{"compound": "Si–Si bond-breaking reaction of HF2⁻ with SiH3-SiH3, a cluster model for silicon, in water", "system": "microsolvated by 2 extra waters, 1 mol/L etchant, associative route", "method": "LC-ωPBE-D3(BJ)/SMD//B3LYP-D4", "remark": "this method missed its lab check; the change with temperature is unreliable", "log10(k_Eyring/s⁻¹) per bond at 80 °C with 1 mol/L etchant": -5.3}
{"compound": "cleavage of the Si-N bond in Si(NH2)(OH)2-N(SiH3)2 (Si3N4 cluster model) by aqueous HF in the presence of H3PO4", "system": "associative reaction path, 1 M etchant as a preformed complex, 3 added explicit waters", "method": "LC-ωPBE-D3(BJ)/SMD//B3LYP-D4", "remark": "this method missed its lab check; the change with temperature is unreliable; probably overstates the barrier, as another protonated group would leave first; ωB97M-V's Si-N barriers are far below those from measured etch rates", "log10 of the Eyring rate constant per bond (s⁻¹) at 80 °C and 1 M preassociated etchant": 8.1, "log10 of the Eyring rate constant per bond (s⁻¹) at 160 °C and 1 M preassociated etchant": 8.7}